The (11-20) surface plane of ordered YAs0.5Sb0.5 (No. 194) (6.2 Å film) was studied in HSEsol, where its calculated smallest direct gap equals 0.499 eV.
Within DFT (r2SCAN), AuSrZn3 (No. 107) is found to have a lattice constant a of 4.315 Å and a lattice constant c of 11.07 Å.
B6MoZr2 (No. 191) was studied in PBEsol+DMFT, where its largest lasting moment of a d shell in the paramagnet equals 0.291 μB, its largest instantaneous moment of a d shell equals 1.734 μB and its mass enhancement of the quasiparticles equals 1.192.
Br6MnV2 (No. 12) was studied in HSE12 (remark: not the ground state), where its net moment equals 1.22 μB per atom.
Within DFT-PBEsol, BiIn4S8Sb3 (No. 166) is found to have an energy of formation of -0.38 eV per atom.
Within DFT (r2SCAN), a film, in (010) orientation, of Ga2PtY2 (about 8 Å thick (on the ordered crystal's own axes), with Ge for the outermost Ga) is found to have a work function of 3.74 eV.
Within hybrid DFT (HSE06), the (100) surface plane of cherepanovite (rhodium monoarsenide) (8.4 Å film) (remark: doubtful: it includes the strain energy of another functional's geometry) is found to have a surface energy of 1.68 J/m².
Rh3Pd (P4/mmm) was studied in DFT-PBEsol, where its energy of formation equals 0.04 eV per atom.
C4Mo3Ta3 (No. 99) was studied in PET-OMat-S (machine-learned potential), where its energy of formation equals -0.32 eV per atom.
The (11-20) surface plane of ordered Ga0.5Al0.5As0.5Sb0.5 (No. 160) (6.3 Å film) was studied in DFT (LDA), where its electron affinity equals 4.90 eV.
Within r²SCAN+D3(BJ), AgCd2GaO4 (No. 121) is found to have a density of states within about 0.2 eV of the Fermi level of 0.169 states/eV per atom.
A neutral Rh-site vacancy in AgMg6Rh (No. 139) (72-atom cell, from the pure elements) was studied in r²SCAN+D3(BJ), where its defect formation energy equals 1.62 eV.
A substitutional Sn impurity at the Bi site in As2BiSc4 (No. 11) (1 in 4) was studied in vdW-DF2 (remark: doubtful: it includes the strain energy of another functional's geometry), where its substitution energy equals 0.12 eV.
The (100) surface of MgHgTe2 (Pmn21) (11.5 Å film) was studied in HISS+SOC, where its calculated band gap equals 2.09 eV.
A substitutional Ag impurity at the Au site (next to 6 Al and 4 Au) in Al2Au3 (No. 62) (1 in 24) was studied in r²SCAN+SOC (remark: doubtful: it includes the strain energy of another functional's geometry), where its substitution energy equals 0.81 eV.
Within DFT-PBEsol, the (110) surface plane of Al3Fe2Ru (No. 123) (8.2 Å film) is found to have a work function of 4.70 eV.
Within DFT-PBEsol, a film, in (100) orientation, of Co2Hf2Ir (about 10 Å thick (on the ordered crystal's own axes), with Ru for the outermost Co) is found to have a work function of 3.93 eV.
Within r²SCAN+SOC, the (010) surface plane of BiSe5Y6 (No. 12) (18.4 Å film) is found to have a density of states within about 0.2 eV of the Fermi level of 0.440 states/eV per atom.
Within RPA@r²SCAN, Cr5Si2Ti (No. 115) is found to have an energy of mixing from Ti3Si and Cr3Si in the Pm-3n structure of -20.80 meV/atom.
Within DFT (r2SCAN), a film, in (100) orientation, of FeNiPt (about 8 Å thick (on the ordered crystal's own axes), with Co for the outermost Fe) is found to have a work function of 5.02 eV.
Within DFT (r2SCAN), La4Ni3PtSn2 (No. 8) is found to have a mean distance from Ni to its 9 nearest neighbours of 2.908 Å and a mean distance from Pt to its 9 nearest neighbours of 2.952 Å.
Within r²SCAN+SOC, a substitutional Sn impurity at the Ga site in a sheet of GaNi3Te2 (11.1% Sn) is found to have a work function of 4.33 eV.
Within DFT (r2SCAN), Sc2Y2As2BiSb (Pm) is found to have a volume of 25.4 Å³ per atom.
Within DFT-PBEsol, the (10-10) surface plane of IrScY (No. 189) (12.2 Å film) is found to have a work function of 2.99 eV.